Computed values

We ran B2GP-PLYP-D3(BJ)//ωB97X-D3(BJ) on the gas-phase ion-pair formation e⁻ + AcOEt → CH3C(O)OCH2⁺ + CH3⁻ + e⁻ (parent molecule: ethyl acetate) (remark: not checked against measurements) and found that its thermochemical onset at 0 K is 10.86 eV.